| formula | space group | system | functional | remark | atomic volume [Å³/atom] |
|---|---|---|---|---|---|
| YAg2Ga2 | I4/mmm | - | r2SCAN | - | 19.5 |
| rhombohedral CuAgW2Nb4 | R-3m | - | HSE06 | - | 16.7 |
| orthorhombic Sn4S3Te | Cmmm | at 8 gigapascals | r2SCAN | - | 23.5 |
| rhombohedral Ca2LiNaBr6 | R3 | - | HSE06 | - | 30.0 |
| rhombohedral CdPb6STe6 | R3m | - | PET-MAD-S 1.6 (machine-learned potential) | - | 32.8 |
| orthorhombic HgInLaS3 | Cmcm | - | BEEF-vdW | - | 31.0 |
| monoclinic Sc3PSe2 | C2/c | - | MACE-MPA-0 (machine-learned potential) | - | 19.9 |
| orthorhombic Au2TeS | Cmc21 | - | PBEsol | doubtful | 23.4 |
| tetragonal Al6Sn4TiHf | I-42m | - | HSE06 | - | 19.7 |
| orthorhombic Fe3NiO6 | Cmmm | -3% axial strain in the [001] direction | PET-OMat-S (machine-learned potential) | - | 10.7 |
| hexagonal InPd3AuNi | P-6m2 | - | PET-OMat-S (machine-learned potential) | - | 16.0 |
| tetragonal Bi2NiRuZr2 | I-42d | - | optB88-vdW | - | 21.7 |